DFT results

Formula; Symmetry; Functional; Result
Ti3Ta3N; Fd-3m; r²SCAN; "main component V_zz of the EFG tensor at Ti -1.27 ×10²¹ V/m²; asymmetry parameter of the electric field gradient at Ti 0.20; absolute value of the nuclear quadrupole coupling constant of titanium 7.56 MHz; position of the highest-frequency peak in the titanium NQR spectrum 1.61 MHz; main component V_zz of the EFG tensor at N 0.32 ×10²¹ V/m²; asymmetry parameter of the electric field gradient at N 0.00"
K2NbF7; P21/c; r²SCAN; "main component V_zz of the EFG tensor at Nb 6.12 ×10²¹ V/m²; asymmetry parameter of the electric field gradient at Nb 0.42; absolute value of the nuclear quadrupole coupling constant of niobium 47.3 MHz; position of the highest-frequency peak in the niobium NQR spectrum 7.77 MHz"